DFT results

DFT-r2SCAN run on F on O's site in amorphous InGaZnO4, at an O site originally bonded to Ga at 1.92 Å, Zn at 2.00 Å, Ga at 2.11 Å, In at 2.25 Å (remark: a learned potential made the glass; not checked against measurements; one site in one model; in a larger cell the conduction band may take its electrons) finished: (−/+) transition level below the conduction band = -0.92 eV
DD-PBE0 run on a-Ga2O3 with interstitial O, site optimized at q = 0 to a peroxide unit, with Ga neighbors 2.07 and 2.08 Å from one O and 1.92 and 1.96 Å from the other (remark: a learned potential made the glass; not checked against measurements, and a related check on crystals missed; one site in one model) finished: (2−/0) transition level below the conduction band = 2.06 eV, (2−/0) transition level above the valence band = 2.67 eV